According to PBE, a (100) surface slab of tantalum trialuminide (TaAl$_3$) (thickness t ≈ 8 Å) has a density of states within about 0.2 eV of the Fermi level of 0.522 states/eV per atom.
At the PBE level, the (0 0 1) surface plane of Co$_3$NiSi$_4$ (space group P2$_1$) (8.9 Å thick layer) shows a density of states within about 0.2 eV of the Fermi level of 0.501 states/eV per atom.
At the RPBE level, the (110) surface of TiTaSi4 (space group F222) (8.3 Å film) shows a density of states within about 0.2 eV of the Fermi level of 0.536 states/eV per atom.
At the PBEsol level, the (001) surface of FeB-type TiSi (space group Pnma) (5.0 Å film) shows a density of states within about 0.2 eV of the Fermi level of 1.222 states/eV per atom.
According to PBE+D2, the (1 1 1) surface plane of bcc potassium metal (21.4 Å thick layer) has a density of states within about 0.2 eV of the Fermi level of 0.868 states/eV per atom.
At the PBEsol level, the (0 1 0) surface plane of TaWMo$_2$ (space group Cmm2) (9.1 Å thick layer) shows a density of states within about 0.2 eV of the Fermi level of 0.778 states/eV per atom.
At the rev-vdW-DF2 level, the (1 0 0) surface plane of ScTaB$_2$ (space group Pmn2$_1$) (9.4 Å thick layer) shows a density of states within about 0.2 eV of the Fermi level of 0.541 states/eV per atom.
At the PBEsol level, the (010) surface of Hf3TiN2 (space group Amm2) (7.5 Å film) shows a density of states within about 0.2 eV of the Fermi level of 0.856 states/eV per atom.
At the PBE level, the (100) surface of MgCu2SnSe4 (space group C2/m) (12.6 Å film) shows a density of states within about 0.2 eV of the Fermi level of 0.393 states/eV per atom.
According to LDA (VWN), the (1 1 1) surface plane of PdAl$_2$ (space group Fm$\bar{3}$m) (10.3 Å thick layer) (remark: doubtful) has a density of states within about 0.2 eV of the Fermi level of 0.478 states/eV per atom.
According to PBE+D3(BJ), a sheet of HfTaS2Te2 (space group P2/m) (1 layer) has a density of states within about 0.2 eV of the Fermi level of 0.534 states/eV per atom.
According to PBE, the (1 0 0) surface plane of epsilon-Au$_3$In (9.6 Å thick layer) has a density of states within about 0.2 eV of the Fermi level of 0.438 states/eV per atom.